Computed values

| Crystal | Case | Theory | Remark | Result |
|---|---|---|---|---|
| a-Si₃N₄ with 4.3 NH₂/nm² and 4.3 NH/nm² | reaction N-H* + Cu(dmap)2 → N-Cu(dmap)* + Hdmap (Cu(dmap)2 = bis(1-dimethylamino-2-propoxo)copper), simulation cell cross-section 2.33 nm² | r2SCAN+rVV10 | one patch of a glass that a learned potential made; the slab has a lower form | H–O separation at the saddle point for the bond that forms 1.09 Å; Cu–N separation at the saddle point for the bond that forms 2.14 Å; dTS(N–H) of the bond cleaved in the reaction 1.50 Å; dTS(Cu–O) of the bond cleaved in the reaction 2.18 Å; dTS(Cu–N) of the bond cleaved in the reaction 2.07 Å; lower bound on the saddle-point imaginary frequency 188 cm-1 |
| TiN(111), with a full layer of NH in the places of the next N | reaction N-H* + Hf(OtBu)4 → N-Hf(OtBu)3* + tBuOH (Hf(OtBu)4 = tetrakis(tert-butoxo)hafnium), 1.47 nm² cell | r2SCAN+rVV10 | the saddle covers only part of the step | H–O separation at the saddle point for the bond that forms 2.03 Å; Hf–N separation at the saddle point for the bond that forms 3.07 Å; dTS(N–H) of the bond cleaved in the reaction 1.02 Å; dTS(Hf–O) of the bond cleaved in the reaction 2.02 Å; lower bound on the saddle-point imaginary frequency 46 cm-1; ZPE correction to the transition-state energy, relative to the separated reactants 0.08 eV |
| methylated amorphous SiO2 (a model of SiOCH), with 2.8 Si-CH3 and 1.4 OH per nm², carrying the product of O-H* + Mo(MeCp)(CO)2(NO) → O-Mo(CO)2(NO)* + MeCpH | reaction Mo(CO)2(NO)* + H2 → MoH(CO)2(NO)* + H* (with that H on an atom that held the fragment), simulation cell cross-section 1.45 nm² | r2SCAN+rVV10 | one patch of a glass that a learned potential made; the slab may have a lower form | H–O separation at the saddle point for the bond that forms 1.16 Å; Mo–H separation at the saddle point for the bond that forms 1.92 Å; H-H separation in the transition state, bond broken in the reaction 1.11 Å; lower bound on the saddle-point imaginary frequency 934 cm-1 |
| wurtzite CoO(0001) with 5.7 bridging OH per nm² (a model of native cobalt oxide) | reaction C6H11O* + H2 → C6H12O + H* at a full inhibitor layer of 3-hexyne (bound by hexyne + H* → C6H11*; 2.8 per nm²), simulation cell cross-section 1.40 nm² | r2SCAN+rVV10 | - | H–O separation at the saddle point for the bond that forms 1.22 Å; H–Co separation at the saddle point for the bond that forms 1.68 Å; H-H separation in the transition state, bond broken in the reaction 1.01 Å; dTS(C–Co) of the bond cleaved in the reaction 2.32 Å; dTS(O–Co) of the bond cleaved in the reaction 2.92 Å; lower bound on the saddle-point imaginary frequency 582 cm-1 |
| Mo(C₆H₆)* on a-TiO₂ (4.1 OH/nm², formed via Mo(C₆H₆)₂ → Mo(C₆H₆)* + C₆H₆) | reaction Mo(C6H6)* + H2 → MoH(C6H6)* + H* (with that H on an atom that held the fragment), simulation cell cross-section 1.46 nm² | r2SCAN+rVV10 | one patch of a glass that a learned potential made; the precursor's own reaction is doubtful; the reference surface relaxed to a lower form | H–O separation at the saddle point for the bond that forms 1.05 Å; Mo–H separation at the saddle point for the bond that forms 1.80 Å; H-H separation in the transition state, bond broken in the reaction 1.37 Å; lower bound on the saddle-point imaginary frequency 682 cm-1 |
| amorphous HfO₂ with 6.7×10¹⁴ OH/cm² | reaction C7H5O2* + H* → PhCOOH at a full inhibitor layer of benzoic acid (bound by PhCOOH + OH* → C7H5O2* + H2O; 5.0 per nm²), simulation cell cross-section 1.19 nm² | r2SCAN+rVV10 | one patch of a glass that a learned potential made | H–O separation at the saddle point for the bond that forms 1.07 Å; dTS(O–H) of the bond cleaved in the reaction 1.46 Å; O-Hf interatomic distance at the TS geometry (shorter of two bonds broken in the reaction) 2.34 Å; longer of the two scissile O–Hf bond lengths in the TS geometry 3.48 Å; lower bound on the saddle-point imaginary frequency 467 cm-1; zero-point energy correction to the activation energy -0.10 eV |
| amorphous InGaZnO₄ with 6.9×10¹⁴ OH/cm² | reaction O-H* + Hf(MeCp)2Me(OMe) → O-Hf(MeCp)2Me* + MeOH (Hf(MeCp)2Me(OMe) = methoxo(methyl)bis(methylcyclopentadienyl)hafnium), simulation cell cross-section 1.16 nm² | r2SCAN+rVV10 | one patch of a glass that a learned potential made; the slab has a lower form | H–O separation at the saddle point for the bond that forms 1.22 Å; Hf–O separation at the saddle point for the bond that forms 2.16 Å; dTS(O–H) of the bond cleaved in the reaction 1.16 Å; dTS(Hf–O) of the bond cleaved in the reaction 2.41 Å; lower bound on the saddle-point imaginary frequency 333 cm-1; ZPE correction to the transition-state energy, relative to the separated reactants -0.02 eV |
| amorphous Al₂O₃ with 7.2×10¹⁴ OH/cm² | reaction C4H7O2* + H2 → nPrCOOH + H* at a full inhibitor layer of butanoic acid (bound by nPrCOOH + OH* → C4H7O2* + H2O; 4.5 per nm²), simulation cell cross-section 1.11 nm² | r2SCAN+rVV10 | one patch of a glass that a learned potential made; the reference surface relaxed to a lower form; the slab has a lower form | H–O separation at the saddle point for the bond that forms 1.19 Å; H–Al separation at the saddle point for the bond that forms 1.78 Å; H-H separation in the transition state, bond broken in the reaction 1.07 Å; dTS(O–Al) of the bond cleaved in the reaction 2.11 Å; lower bound on the saddle-point imaginary frequency 843 cm-1; ZPE correction to the transition-state energy, relative to the separated reactants 0.15 eV |
| clean W(110) surface | reaction CHO2* + H2O → HCOOH + OH* at a full inhibitor layer of HCOOH (bound by HCOOH → CHO2* + ½ H2; 7.4 per nm²), simulation cell cross-section 1.48 nm² | r2SCAN+rVV10 | - | H–O separation at the saddle point for the bond that forms 0.99 Å; dTS(O–H) of the bond cleaved in the reaction 2.09 Å; O-W interatomic distance at the TS geometry (shorter of two bonds broken in the reaction) 2.10 Å; longer of the two scissile O–W bond lengths in the TS geometry 4.32 Å; lower bound on the saddle-point imaginary frequency 276 cm-1; ZPE correction to the transition-state energy, relative to the separated reactants 0.08 eV |
| GaN(0001), with OH on three in four of the top Ga atoms and H2O on the rest | reaction O-H* + MoO2Cl2 → O-MoOCl2(OH)*, 1.05 nm² cell | r2SCAN+rVV10 | other bonds change too; the polar slab has an unscreened field; the slab has a lower form | H–O separation at the saddle point for the bond that forms 0.99 Å; Mo–O separation at the saddle point for the bond that forms 2.92 Å; dTS(O–H) of the bond cleaved in the reaction 1.76 Å; lower bound on the saddle-point imaginary frequency 30 cm-1 |
| hydroxylated monoclinic ZrO2(-111), with 4.5 bridging OH per nm², carrying the product of Ru(acac)2(CO)2 → Ru(acac)(CO)2* + acac* | reaction Ru(acac)(CO)2* + H2 → RuH(CO)2* + Hacac, simulation cell cross-section 1.33 nm² | r2SCAN+rVV10 | the precursor's own reaction is doubtful | H–O separation at the saddle point for the bond that forms 1.28 Å; Ru–H separation at the saddle point for the bond that forms 1.72 Å; H-H separation in the transition state, bond broken in the reaction 0.93 Å; Zr-O interatomic distance at the TS geometry (shorter of two bonds broken in the reaction) 2.35 Å; longer of the two scissile Zr–O bond lengths in the TS geometry 2.71 Å; Ru-O interatomic distance at the TS geometry (shorter of two bonds broken in the reaction) 2.10 Å |